{"compound": "Pd3Te", "space_group": "I-4", "method": "DFT-r2SCAN", "bulk modulus [GPa]": 135}
{"compound": "BaCl₂", "space_group": "P4₂/mnm", "method": "DD-RSH-CAM with spin-orbit coupling", "calculated excess of the least direct gap over the band gap by DD-RSH-CAM [eV]": 0.00}